Simulation summary

When LaRh$_{2}$Zn$_{4}$ (P4$_{2}$/mnm) is calculated with DFT-r2SCAN, the density is 8.48 g/cm³, the energy above competing phases is 40 meV/atom, the cohesive energy is 3.50 eV/atom and the states at Fermi level is 0.35 per eV per atom.
We ran r2SCAN+rVV10 on Mg2CdS3 (Cmc21) and found that its density is 3.07 g/cm³, its energy above competing phases is 31 meV/atom and its cohesive energy is 3.72 eV/atom.
When AgAlSe$_{4}$Si (I-4) is calculated with r2SCAN+rVV10, the density is 4.70 g/cm³, the energy above competing phases is -2 meV/atom and the cohesive energy is 3.84 eV/atom.
When Cs$_{2}$Pd$_{3}$Se$_{4}$ (Fmmm) is calculated with r2SCAN+rVV10, the density is 5.89 g/cm³, the energy above competing phases is -77 meV/atom and the cohesive energy is 3.71 eV/atom.
When AlGa$_{3}$O$_{6}$ (P-1) is calculated with r2SCAN+rVV10, the density is 5.47 g/cm³, the energy above competing phases is 4 meV/atom and the cohesive energy is 5.44 eV/atom.
When BaSe$_{3}$Y$_{2}$ (P-3m1) is calculated with r2SCAN+rVV10, the density is 5.69 g/cm³, the energy above competing phases is 10 meV/atom, the cohesive energy is 5.32 eV/atom and the states at Fermi level is 0.39 per eV per atom.
We ran optB86b-vdW on AsGaSZn (R3m) and found that its density is 4.67 g/cm³ and its energy above competing phases is 38 meV/atom.
We ran DFT-r2SCAN on Sc3SiSe2 (C2/c) and found that its density is 4.33 g/cm³, its energy above competing phases is -4 meV/atom, its cohesive energy is 5.18 eV/atom and its states at Fermi level is 0.32 per eV per atom.